[r²SCAN] O9P3Sb (space group C2221, no. 20) (remark: elastically unstable): density = 3.45 g/cm³
[r²SCAN+rVV10] Bi3La8SnTe4 (space group R-3m, no. 166): volume = 35 Å³/atom
[r²SCAN] Sc3P2S (space group Immm): states at the Fermi level per eV per atom of its element (Sc 3d) = 0.44, states at the Fermi level per eV per atom of its element (P 3p) = 0.066, states at the Fermi level per eV per atom of its element (S 3p) = 0.050
[r²SCAN] Pt3S8V2 (space group Pbam, no. 55): gap slope with pressure = -41.9 meV/GPa, calculated gap slope with log volume = 1.47 eV, calculated least direct gap slope with log volume = 1.17 eV, hydrostatic bulk modulus = 35.0 GPa
[r²SCAN] Ba2RhZn2 (space group C2/m, no. 12): reflectance (450 nm) = 56 %, reflectance (550 nm) = 55 %, reflectance (633 nm) = 53 %, reflectance (650 nm) = 53 %
[HSE06] F4GeNi (space group Pmn21, no. 31): calculated least direct gap = 5.13 eV
[r²SCAN] Ba2GeZn (space group P21/m, no. 11): nearest neighbours (Zn–Ge) = 2.73 Å, nearest neighbours (Ba–Ge) = 3.42 Å
[r²SCAN] Al2AuPt2 (space group P4/mbm, no. 127): mean Bader charge (Pt) = -2.03 e, mean Bader charge (Au) = -0.26 e, mean Bader charge (Al) = 2.16 e
[r²SCAN+U] LaMn2O5 (space group Pbam): electron density of states mass = 5.2 m_e, effective density of conduction states at 300 K = 2.9e+20 per cm³, distance to the next conduction band of its spin = 0.00 eV, hole mass = 8.7 m_e, hole density of states mass = 8.1 m_e, effective density of valence states at 300 K = 5.8e+20 per cm³
[r²SCAN] MnPtZn (space group Imm2, no. 44): bulk modulus = 152 GPa
[r²SCAN] TiTa4Ir5 (space group P4/mmm): permittivity at 633 nm (ε1) = 14, permittivity at 633 nm (ε2) = 17
[r²SCAN] As3Ca2CuRh4 (space group P-4m2, no. 115): absorption of a small sphere in water (400 to 700 nm) = 20 μm²/μm³, absorption of a small sphere in water (700 to 1350 nm) = 5.7 μm²/μm³